DFT results

According to r2SCAN, TaCu2Al (110) (P4/mmm, No. 123) (slab thickness = 10.1 Å) has a work function of 4.43 eV.